{"formula": "amorphous In-Ga-Zn-O (In:Ga:Zn = 4:2:3)", "case": "O atom (bonded to 1 In and 2 Ga; 3.86 Å from the defect) at interstitial H (charge +1; as a hydroxyl; nearest metals In at 2.6 Å, In at 2.7 Å, Zn at 2.9 Å, In at 3.2 Å and In at 3.3 Å)", "xc": "DFT (r2SCAN)", "remark": "such values missed their lab check; a learned potential made the glass", "C_Q(¹⁷O) [MHz]": 3.58, "η_Q": 0.54}
{"formula": "clean Rh(111) surface", "case": "surface Rh atom (bonded to 9 Rh, and to 2 C of the adsorbate; 0.2 Å above the adsorbate-free surface's top heavy atom; one of 2 alike) beside intact adsorbed thiophene, adsorbed at a surface density of 1.01 × 10¹⁴ per cm²", "xc": "r2SCAN ΔSCF on r2SCAN+rVV10 geometries", "remark": "its lab check passed, but had no case like this; at best metastable, as a reacted form is lower", "binding energy E_b of the rhodium 3d5/2 level with respect to the Fermi energy after calibration to one experimental line [eV]": 307.28, "Rh 3d5/2 binding energy shift relative to the substrate peak [eV]": 0.06, "Rh 3d5/2 CLS in the initial-state approximation, relative to the substrate peak [eV]": -0.22, "final-state component of the Rh 3d5/2 CLS (referenced to the substrate line) [eV]": 0.28}
{"formula": "inward diffusive transport of hydrogen at the aluminum termination of θ-CuAl₂(001)", "case": "from the most stable adsorbed state of H to its most stable absorbed state at depth ≤ 2.15 Å, at 1.4 atoms/nm²", "xc": "rev-vdW-DF2", "remark": "not checked against measurements", "frequency factor at 300 °C [s⁻¹]": 6.6e+12}
{"formula": "Si(OEt)4 adsorbed on Si(110), with one H on each top Si atom", "case": "intact molecule, surface coverage 0.80 nm^-2", "xc": "r2SCAN+rVV10", "closest-contact distance between adsorbate H and surface H atoms not bonded to each other [Å]": 2.21}
{"formula": "hexagonal La₂O₃", "case": "Zn_La center, total magnetization (μB): 3 for q = +2, 2 for q = +1", "xc": "hybrid DFT (HSE06)", "remark": "the same atoms are lower as another defect; the spin is unsure; the host itself traps this carrier about as well", "E(+2/+1) - E_VBM [eV]": 0.53, "E_CBM - E(+2/+1) [eV]": 4.71}
{"formula": "Ir(CH2CHCH2)2 adsorbed on Ir(111) precovered with 3.7 CH3C per nm²", "case": "1.61 nm² cell", "xc": "RPBE//rev-vdW-DF2", "remark": "the same calculation in rev-vdW-DF2 missed its lab check on clean surfaces", "formation energy referenced to solid Ir and gas-phase CH₄ and H₂ [eV]": 7.74}
{"formula": "one He atom on free-standing graphene with a divacancy whose 4 rim atoms are replaced by O", "case": "in its physisorption well", "xc": "r2SCAN+rVV10", "guest–midplane distance [Å]": 2.47, "lateral distance d_lat to the centre of the defect [Å]": 0.04, "Bader charge on He [e]": 0.00, "nearest-neighbour He(guest)–O(sheet) separation [Å]": 3.10, "nearest-neighbour He(guest)–C(sheet) separation [Å]": 3.54, "maximum displacement d_max of any atom in the sheet [Å]": 0.00}
{"formula": "the reaction cyclo[C(C(C)(CH3))CHCHC(CH3)CHCH]* → cyclo[C(C(C)(CH3))CHCHC(CH2)CHCH]* + H* on Ru(0001)", "xc": "harmonic transition-state theory on optB88-vdW//rev-vdW-DF2", "remark": "the same calculation in rev-vdW-DF2 missed its lab check on barriers", "log10 of the forward rate constant in s⁻¹ at 200 °C": 7.1, "log10 of the forward rate constant in s⁻¹ at 300 °C": 8.1, "log10 of the forward rate constant in s⁻¹ at 400 °C": 8.8, "log₁₀(k_−1/s⁻¹), reverse step, per site with θ = 1 for each reacting adsorbate, T = 300 °C": 5.6}
{"formula": "a free-standing (110) film of 8 cation layers cut from monoclinic (P21/c) ZrO2", "case": "at -3% biaxial strain, bare", "xc": "r2SCAN+rVV10", "remark": "not checked against measurements", "layer-resolved ECoN averaged over both slab faces, cation layer 1 from the surface": 5.4, "layer-resolved ECoN averaged over both slab faces, cation layer 2 from the surface": 6.6, "layer-resolved ECoN averaged over both slab faces, cation layer 3 from the surface": 6.8, "layer-resolved ECoN averaged over both slab faces, cation layer 4 from the surface": 6.7}
{"formula": "TiCl₄ on an initially clean TiO₂(001) surface, anatase polymorph", "case": "intact molecule, surface coverage 0.78 nm^-2", "xc": "ωB97M-V//r2SCAN+rVV10", "remark": "not checked against measurements; partly dissociated, with a bond stretched by over 18%; the real surface's reconstruction is left out; at best metastable, as a reacted form is lower in r2SCAN+rVV10; a bond of the surface opens", "energy of adsorption, negative when adsorption is favorable [eV]": -3.47}
{"formula": "β-Si₃N₄(0001) terminated with 6.0 NH₂ and 6.0 NH groups per nm²", "case": "reaction N-H* + Si(nPr)Cl3 → N-Si(nPr)Cl2* + HCl (first ligand exchange), surface supercell of 1.50 nm²", "xc": "r2SCAN+rVV10", "zero-point vibrational contribution to the activation energy out of the adsorbed precursor state [eV]": 0.02, "difference in zero-point energy between the transition state and the separated reactants [eV]": 0.05, "change in the pre-reaction adsorption energy on including ZPE [eV]": 0.03}
{"formula": "short-circuited Zr(0001)/wurtzite AlN(0001)/Zr(0001) capacitor", "case": "8 cation planes thick, hcp Zr strained to fit the film, single domain", "xc": "PBEsol with a finer k-mesh on r2SCAN+rVV10 geometries", "remark": "the same calculation in HSE06 missed its lab check; an electrode reconstructed; an interface reacted", "electron Schottky barrier height with polarization pointing away from the interface [eV]": 1.80, "Φ_n (P pointing toward the interface) [eV]": 2.23, "E_F − E_V at the interface that the polarisation points away from [eV]": 2.44, "p-type SBH (polarization into the interface) [eV]": 2.01}
{"formula": "N on C's site with added H near the interface of SiO2 on 4H-SiC(11-20)", "case": "2.4 Å into the 4H-SiC from interface 1", "xc": "hybrid DFT (HSE06)", "remark": "one site in one model; a metastable level; the passivant doesn't stay bonded at the defect; its depth differs with its charge; this method missed its lab check", "+2/+1 trap level above the valence band edge of 4H-SiC [eV]": 0.77}
{"formula": "N–Mn pair (neutral atoms, isolated)", "case": "lowest-lying state found, unrestricted orbitals", "xc": "scalar-relativistic r2SCAN", "⟨S²⟩(R = 0.125 Å)": 2.00, "⟨S²⟩(R = 0.15 Å)": 2.00, "⟨S²⟩(R = 0.2 Å)": 0.00, "⟨S²⟩(R = 0.25 Å)": 0.00, "⟨S²⟩(R = 0.3 Å)": 0.00, "⟨S²⟩(R = 0.35 Å)": 0.00}
{"formula": "bare NiSi (010) substrate (Pnma axes, b < a, c)", "case": "Ru atom (bonded to 4 O, and to Ni of the surface) of intact adsorbed RuO4, adsorbed at a surface density of 0.89 × 10¹⁴ per cm²", "xc": "r2SCAN ΔSCF on r2SCAN+rVV10 geometries", "remark": "not checked against measurements; the thin slab distorts; the surface is metastable, as it has a lower form; partly dissociated, with a bond stretched by over 18%; at best metastable, as a reacted form is lower; about the mean of a spin-split line; less sure for a transition metal in a compound", "Ru 3d5/2 CLS relative to Ru coordinated to 4 O in an isolated RuO₄ molecule, with the pre-adsorption surface work function added [eV]": -10.06, "initial-state Ru 3d5/2 CLS vs Ru bonded to 4 O in RuO₄(g), after adding Φ of the adsorbate-free surface [eV]": -5.71, "relaxation contribution to the Ru 3d5/2 chemical shift relative to Ru bonded to 4 O in the free RuO₄ molecule, after addition of the adsorbate-free substrate's work function [eV]": -4.35}
{"formula": "amorphous In-Ga-Zn-O (In:Ga:Zn = 1:2:1)", "case": "In atom (bonded to 6 O; to 5 O without the defect; 3.87 Å from the defect) at an O vacancy (charge +2; the missing O was bonded to 2 In and 1 Ga; nearest metals Ga at 2.0 Å, In at 2.0 Å, In at 2.9 Å, In at 3.4 Å and Ga at 3.5 Å)", "xc": "LAK on r2SCAN geometries", "remark": "such values missed their lab check, which had only other elements; a learned potential made the glass; includes a lasting rearrangement of the glass", "¹¹⁵In quadrupole coupling C_Q (eQV_zz/h) [MHz]": 197}
{"formula": "Ge–Ge bond-breaking reaction of NH₄⁺/HF₂⁻ with Ge(GeH₃)(OH)₂-GeH₃, a cluster model for germanium, in water", "case": "associative mechanism, not the lowest pathway located, 3 additional explicit waters, preformed etchant complex at 1 mol/L", "xc": "LC-ωPBE-D3(BJ)/SMD//B3LYP-D4", "remark": "this method missed its lab check; ωB97M-V's barriers for Ge and SiGe are far above those from measured etch rates", "Δ‡G at 25 °C (greatest increase from the reactants or any preceding local minimum) [kJ/mol]": 145.0}
{"formula": "monoclinic HfO₂", "case": "Cᵢ center, charge +3, spin 1/2, about C1 symmetry, nucleus: C with 3 O at 1.35 to 1.39 Å and 3 Hf at 2.62 to 2.74 Å, part of the defect and with the most spin", "xc": "PBEsol on HSE06 geometries", "remark": "this charge is never the stable one", "A_iso(¹³C) [MHz]": 407, "anisotropic ¹³C HFC A_aniso (A∥ = A_iso + 2A_aniso) [MHz]": 55.3, "net unpaired spin inside the atomic Voronoi polyhedron [electrons]": 0.540}
{"formula": "Mo self-adatom at a close-packed step on Mo(110)", "xc": "r2SCAN+rVV10", "remark": "this method missed its lab check on metal adatoms; the slab's magnetism may be an artefact", "energy change on adsorbing a free atom at the step's foot (negative if bound) [eV]": -5.396}
{"formula": "amorphous SiOCN with 11% H (modelled as Si40O40N18C10H14)", "case": "reaction Si-O + NH3 → Si-NH2 + H-O of one molecule with one Si-O bond, at one 1.63 Å bond picked as typical, with the attacked Si bonded to 1 O, 2 N and 1 C, and the leaving O to 2 Si at an angle of 114° to the bond", "xc": "r2SCAN on r2SCAN+rVV10 geometries", "remark": "not checked against measurements; the glass is a bond-switching model", "pre-reaction complex (PRC) formation energy from the free gas molecule and the empty glass host [eV]": -0.51}
{"formula": "gaseous SnCl4(OMe2)", "case": "name: tetrachloro(dimethyl ether)tin", "xc": "B2GP-PLYP-D3(BJ)//ωB97X-D3(BJ)", "remark": "not checked against measurements", "VIE [eV]": 11.06, "IP_ad (cation is a complex of weakly interacting fragments) [eV]": 9.92, "vertical electron affinity (VEA) [eV]": 1.10, "adiabatic electron affinity (optimised anion fragmented but still loosely held together) [eV]": 2.29, "vertical detachment energy of the anion (weakly bound fragments) [eV]": 3.49}
{"formula": "an O vacancy near the interface of amorphous Al2O3 on β-Ga2O3(-201)", "case": "4.4 Å into the amorphous Al2O3 from interface 2, at a site bonded to 3 Al", "xc": "hybrid DFT (HSE06)", "remark": "one site in one model; a nearby site is lower; a lower state of another sort isn't counted; a lower structure may be missing; this method missed its lab check", "vertical level above valence band of β-Ga2O3 (charge +1 to +2) [eV]": 2.41, "E_relax after vertical transition (+1 → +2) [eV]": 1.64, "mass-weighted displacement ΔQ between charge states +2 and +1 [amu^½ Å]": 2.6}
{"formula": "an isolated pair of neutral Mn and In atoms", "case": "lowest electronic state found, spin-unrestricted", "xc": "scalar-relativistic MP2", "remark": "unlike r2SCAN's", "net unpaired electron count at an internuclear distance of 0.3 Å": 0.00, "net unpaired electron count at an internuclear distance of 1.1 Å": 0.00, "net unpaired electron count at an internuclear distance of 1.2 Å": 0.00, "net unpaired electron count at an internuclear distance of 1.3 Å": 0.00, "net unpaired electron count at an internuclear distance of 2 Å": 8}
{"formula": "Sn substituting for one Si atom at a depth of 1.4 Å in Si-terminated RhSi(011) (MnP structure)", "case": "cell edges b₀ < a₀ < c₀, Sn sits off the site in the optimized structure", "xc": "BEEF-vdW on rescaled rev-vdW-DF2 geometries", "remark": "the same calculation in rev-vdW-DF2 missed its lab check on pure metals", "substitution energy referenced to solid α-Sn and solid Si [eV]": 1.20, "E_seg (vs. equivalent site 4.2 Å deep, negative when this site is preferred) [eV]": -0.43}